DFT results

Calculations on PbMgSn3Se2Te3 [Amm2, No. 38] (-0.5% biaxial strain in the (001) plane) with r2SCAN yield a volume per atom of 29.7 A^3/atom.
With PBEsol, we obtain for TlAlPo2 [I4/mcm, No. 140] a volume per atom of 31.6 A^3/atom.
With mBEEF, we obtain for ordered SnS0.75Te0.25 [Amm2, No. 38] a volume per atom of 27.4 A^3/atom.
With r2SCAN, we obtain for CaTiH5 [Imma] a volume per atom of 11.2 A^3/atom.